r²SCAN+rVV10 gives Ti2CCl2 (P-3m1) a share of sunlight that a flat surface absorbs of 56 %, a plasmonic quality −ε1/ε2 at 633 nm of 0.00, a reflectance at 633 nm of 35 % and a contrast of the reflectance between polarisations at 633 nm of 13 points.
r²SCAN+rVV10 gives tetragonal PdTl2 (I4/mcm) a share of sunlight that a flat surface absorbs of 28 %, a plasmonic quality −ε1/ε2 at 633 nm of 1.06, a reflectance at 633 nm of 75 %, a transmittance of daylight through a film 10 nm thick of 27 % and a contrast of the reflectance between polarisations at 633 nm of 9 points.
r²SCAN gives tetragonal Y2Mg4Cd2Te (I4/mmm) a share of sunlight that a flat surface absorbs of 29 %, a plasmonic quality −ε1/ε2 at 800 nm of 0.30, a reflectance at 800 nm of 66 % and a transmittance of daylight through a film 10 nm thick of 18 %.
r²SCAN predicts that ullmannite-type PdSbS (P213) has a share of sunlight that a flat surface absorbs of 51 %, a plasmonic quality −ε1/ε2 at 633 nm of 0.00 and a reflectance at 633 nm of 48 %.
r²SCAN+rVV10 predicts that B2 thorium monotelluride has a share of sunlight that a flat surface absorbs of 50 %, a plasmonic quality −ε1/ε2 at 555 nm of 0.00, a reflectance at 555 nm of 42 %, a transmittance of daylight through a film 10 nm thick of 45 % and a contrast of the reflectance between polarisations at 555 nm of 0 points.
r²SCAN+rVV10 predicts that NiPo2 (P-3m1) has a share of sunlight that a flat surface absorbs of 32 %, a plasmonic quality −ε1/ε2 at 633 nm of 0.79 and a reflectance at 633 nm of 72 %.
r²SCAN gives cubic ordered Mg0.5Hg0.5 (Pm-3m) a share of sunlight that a flat surface absorbs of 9 %, a plasmonic quality −ε1/ε2 at 555 nm of 4.29, a reflectance at 555 nm of 92 %, a transmittance of daylight through a film 10 nm thick of 35 % and a contrast of the reflectance between polarisations at 555 nm of 0 points.
r²SCAN predicts that cubic TiIrSn (F-43m) has a share of sunlight that a flat surface absorbs of 52 %, a plasmonic quality −ε1/ε2 at 633 nm of 0.00, a reflectance at 633 nm of 56 %, a transmittance of daylight through a film 10 nm thick of 15 %, a contrast of the reflectance between polarisations at 633 nm of 0 points and a mean ε2 of the transitions between bands from 800 to 2500 nm of 9.6.
r²SCAN gives tetragonal ordered LiMgHg2.5Cd0.5 (P4/mmm) a share of sunlight that a flat surface absorbs of 14 %, a plasmonic quality −ε1/ε2 at 300 nm of 1.80, a reflectance at 300 nm of 71 %, a transmittance of daylight through a film 10 nm thick of 24 %, a contrast of the reflectance between polarisations at 300 nm of 3 points and a ratio of the second-greatest to the greatest of the three principal plasma energies of 1.
r²SCAN predicts that tetragonal BaPd2Ge2 (I4/mmm) has a share of sunlight that a flat surface absorbs of 42 %, a plasmonic quality −ε1/ε2 at 633 nm of 0.55, a reflectance at 633 nm of 63 %, a transmittance of daylight through a film 10 nm thick of 39 %, a contrast of the reflectance between polarisations at 633 nm of 11 points and a mean ε2 of the transitions between bands from 800 to 2500 nm of 13.7.
r²SCAN predicts that trigonal LiMgIn (P3m1) has a share of sunlight that a flat surface absorbs of 30 %, a plasmonic quality −ε1/ε2 at 250 nm of 3.04, a reflectance at 250 nm of 80 %, a transmittance of daylight through a film 10 nm thick of 11 % and a contrast of the reflectance between polarisations at 250 nm of 13 points.
r²SCAN predicts that cubic YNi2 (Fd-3m) has a share of sunlight that a flat surface absorbs of 37 %, a plasmonic quality −ε1/ε2 at 633 nm of 0.24, a reflectance at 633 nm of 64 %, a transmittance of daylight through a film 10 nm thick of 20 %, a contrast of the reflectance between polarisations at 633 nm of 0 points and a mean ε2 of the transitions between bands from 800 to 2500 nm of 52.6.
r²SCAN predicts that GaHfTa2N2 (P63/mmc) has a share of sunlight that a flat surface absorbs of 42 %, a plasmonic quality −ε1/ε2 at 633 nm of 0.00, a reflectance at 633 nm of 57 % and a transmittance of daylight through a film 10 nm thick of 16 %.
r²SCAN gives Hf3CN2 (P-3m1) a share of sunlight that a flat surface absorbs of 24 %, a plasmonic quality −ε1/ε2 at 800 nm of 7.11, a reflectance at 800 nm of 94 %, a transmittance of daylight through a film 10 nm thick of 76 %, a contrast of the reflectance between polarisations at 800 nm of 0 points and a ratio of the second-greatest to the greatest of the three principal plasma energies of 1.
r²SCAN predicts that tetragonal LuPt2Si2 (I4/mmm) has a share of sunlight that a flat surface absorbs of 41 %, a plasmonic quality −ε1/ε2 at 633 nm of 0.30, a reflectance at 633 nm of 54 %, a transmittance of daylight through a film 10 nm thick of 33 %, a contrast of the reflectance between polarisations at 633 nm of 6 points and a ratio of the second-greatest to the greatest of the three principal plasma energies of 0.82.
r²SCAN gives rhombohedral YAcSe2 (R3m) a share of sunlight that a flat surface absorbs of 49 %, a plasmonic quality −ε1/ε2 at 633 nm of 0.85, a reflectance at 633 nm of 55 % and a share of daylight that a film 10 nm thick passes of 68 %.
r²SCAN gives tetragonal Na5Li2Hg (P4/mmm) a share of sunlight that a flat surface absorbs of 10 %, a plasmonic quality −ε1/ε2 at 555 nm of 4.78, a reflectance at 555 nm of 88 %, a transmittance of daylight through a film 10 nm thick of 68 %, a contrast of the reflectance between polarisations at 555 nm of 14 points and a ratio of the second-greatest to the greatest of the three principal plasma energies of 0.94.
r²SCAN predicts that YNiAlSi (Cmcm) has a share of sunlight that a flat surface absorbs of 44 %, a plasmonic quality −ε1/ε2 at 633 nm of 0.00 and a reflectance at 633 nm of 45 %.
r²SCAN predicts that tetragonal ordered Mg0.75Hg0.25 (I4/mmm) has a share of sunlight that a flat surface absorbs of 15 %, a plasmonic quality −ε1/ε2 at 300 nm of 3.71, a reflectance at 300 nm of 84 %, a transmittance of daylight through a film 10 nm thick of 19 % and a contrast of the reflectance between polarisations at 300 nm of 5 points.
r²SCAN gives hexagonal Ba5Ga5Sn (P-6m2) a share of sunlight that a flat surface absorbs of 50 %, a plasmonic quality −ε1/ε2 at 633 nm of 0.00, a reflectance at 633 nm of 51 %, a transmittance of daylight through a film 10 nm thick of 26 %, a contrast of the reflectance between polarisations at 633 nm of 9 points and a mean ε2 of the transitions between bands from 800 to 2500 nm of 19.5.
r²SCAN+rVV10 predicts that trigonal Li5Cu2Ge2 (P-3m1) has a share of sunlight that a flat surface absorbs of 43 %, a plasmonic quality −ε1/ε2 at 633 nm of 0.45 and a reflectance at 633 nm of 62 %.
r²SCAN predicts that tetragonal BaPd2Si2 (I4/mmm) has a share of sunlight that a flat surface absorbs of 40 %, a plasmonic quality −ε1/ε2 at 633 nm of 0.81, a reflectance at 633 nm of 68 %, a transmittance of daylight through a film 10 nm thick of 43 %, a contrast of the reflectance between polarisations at 633 nm of 2 points and a mean ε2 of the transitions between bands from 800 to 2500 nm of 15.5.
r²SCAN+rVV10 predicts that zirconium carbosulfide MAX phase has a share of sunlight that a flat surface absorbs of 46 %, a plasmonic quality −ε1/ε2 at 633 nm of 0.00 and a reflectance at 633 nm of 48 %.
r²SCAN gives Heusler MgPd2In a share of sunlight that a flat surface absorbs of 24 %, a plasmonic quality −ε1/ε2 at 633 nm of 2.22, a reflectance at 633 nm of 77 %, a transmittance of daylight through a film 10 nm thick of 61 %, a contrast of the reflectance between polarisations at 633 nm of 0 points and a ratio of the second-greatest to the greatest of the three principal plasma energies of 1.
r²SCAN gives orthorhombic Pd3Te2 (Cmcm) a share of sunlight that a flat surface absorbs of 35 %, a plasmonic quality −ε1/ε2 at 633 nm of 0.83, a reflectance at 633 nm of 66 % and a transmittance of daylight through a film 10 nm thick of 38 %.
r²SCAN predicts that tetragonal CaMgIn4Sn2 (P4/mmm) has a share of sunlight that a flat surface absorbs of 16 %, a plasmonic quality −ε1/ε2 at 532 nm of 1.52, a reflectance at 532 nm of 80 %, a transmittance of daylight through a film 10 nm thick of 19 % and a contrast of the reflectance between polarisations at 532 nm of 5 points.
r²SCAN+rVV10 predicts that trigonal In2TiS2 (P-3m1) has a share of sunlight that a flat surface absorbs of 32 %, a plasmonic quality −ε1/ε2 at 633 nm of 0.66 and a reflectance at 633 nm of 66 %.
r²SCAN gives trigonal CuSb2Te2I (P-3m1) a share of sunlight that a flat surface absorbs of 50 %, a plasmonic quality −ε1/ε2 at 633 nm of 0.00, a reflectance at 633 nm of 48 %, a transmittance of daylight through a film 10 nm thick of 16 %, a contrast of the reflectance between polarisations at 633 nm of 7 points and a mean ε2 of the transitions between bands from 800 to 2500 nm of 17.2.
r²SCAN predicts that testibiopalladite (PdSbTe) has a share of sunlight that a flat surface absorbs of 43 %, a plasmonic quality −ε1/ε2 at 633 nm of 0.00, a reflectance at 633 nm of 53 % and a transmittance of daylight through a film 10 nm thick of 20 %.
r²SCAN predicts that hexagonal CaPtAs (P-6m2) has a share of sunlight that a flat surface absorbs of 49 %, a plasmonic quality −ε1/ε2 at 633 nm of 0.57, a reflectance at 633 nm of 52 % and a transmittance of daylight through a film 10 nm thick of 58 %.
r²SCAN predicts that rhombohedral AgSn5Sb3P (R3m) has a share of sunlight that a flat surface absorbs of 21 %, a plasmonic quality −ε1/ε2 at 633 nm of 0.90, a reflectance at 633 nm of 79 %, a transmittance of daylight through a film 10 nm thick of 11 %, a contrast of the reflectance between polarisations at 633 nm of 1 points and a mean ε2 of the transitions between bands from 800 to 2500 nm of 89.2.
r²SCAN gives B2 tin telluride a share of sunlight that a flat surface absorbs of 39 %, a plasmonic quality −ε1/ε2 at 633 nm of 0.00, a reflectance at 633 nm of 47 % and a transmittance of daylight through a film 10 nm thick of 14 %.